formula & symmetry & functional & computed energy band gap [eV] & experimental value \\
\hline
Mg1 Na1 Sc1 Se2 Te1 & R3m & HSE & 1.7 & - \\
Mo1 N4 Si2 & P6$_{3}$/mmc & r2SCAN+rVV10 & 1.8 & Mo1 N4 Si2 (P-6m2): band gap 1.94 eV (film, 2D layer grown by CVD) \\
Ca4 O19 Ta6 & I23 & HSE & 4.3 & - \\
Ag1 Cu2 Ta1 Te4 & P$\bar{4}$2m & DD-r2SCANH with spin-orbit coupling & 1.7 & - \\
Li3 O4 & P$\bar{6}$m2 & HSE & 0.7 & - \\
orthorhombic La$_{2}$TiO$_{5}$ & - & HSE & 5.2 & - \\
ZnSnTeO6 & P42nm & DD-r2SCANH with spin-orbit coupling & 3.8 & - \\
As2 In2 S1 Se2 Zn3 & Imm2 & r²SCAN & 0.7 & - \\